Computed values

Calculations on CdCuCsCl₆ (P312) with HSE06 yield a maximum magnitude of the atomic-sphere moment μ(Cu) of 0.86 μB and a maximum magnitude of the atomic-sphere moment μ(Cl) of 0.15 μB. With r2SCAN+U+rVV10 shifted to the HSE06 gap, we obtain for VRb₂IBr₅ (Imm2) a long-wavelength refractive index of 2.21, a clamped-ion dielectric permittivity ε(∞) of 4.86, a refractive index at 589 nm of 2.50, an optical anisotropy Δn in the long-wavelength limit of 0.039, a 589 nm birefringence of 0.658 and a direct absorption edge (α = 1 μm⁻¹) of 1.38 eV. Calculations on Ga₂Zn₃Ca (C2/m) with r2SCAN yield a width of the energy range where the principal components of Re ε differ in sign of 0.00 eV and a mean imaginary part of the interband dielectric function from 800 to 2500 nm of 38. Calculations on PdCdSr₃O₆ (R-3c) with r2SCAN shifted to the HSE06 gap yield an ordinary index no at 589 nm (E ⊥ c) of 2.18 and a refractive index for 589 nm light polarised parallel to the c-axis of 2.28. With r2SCAN, we obtain for hafnium diarsenide (P4/nmm) a V/N of 19 Å^3/atom. With r2SCAN, we obtain for CeAg₃Cs₂F₁₂ (C2) a ΔE to next VB (same spin) of 0.04 eV. Calculations on Na2BaWF8 (P-1) with r2SCAN+U yield a total magnetic moment per atom of 0.0 μB per atom. Calculations on Re₂NS₂Cl₁₁ (C2/c) with r2SCAN+rVV10 yield a me* (15° from c*) of 11 mₑ and an electron effective mass along a direction 15° from [100] of 30 mₑ. With HSE06, we obtain for CaSr₂S₃ (Immm) a calculated smallest direct gap of 3.90 eV and a calculated band gap in the presence of spin-orbit coupling of 3.38 eV. With r2SCAN, we obtain for Pt₉CrSb₂ (P4/mmm) a calculated band gap in the presence of spin-orbit coupling of 0.00 eV. With r2SCAN+rVV10, we obtain for TaSb (P4/nmm) an unscreened free-carrier plasma energy ħω_p of 3.61 eV, a smallest eigenvalue of the unscreened plasma frequency tensor of 3.05 eV, an energy of the lowest plasmon mode of 19.14 eV, an αs (opaque sample) of 43 %, a visible light transmittance of a 10 nm film of 17 % and a width of the energy range where the principal components of Re ε differ in sign of 0.00 eV. Calculations on Ti₂Cs₃Cl₉ (P6₃/mmc) with HSE06 yield a calculated Eg of 2.7 eV.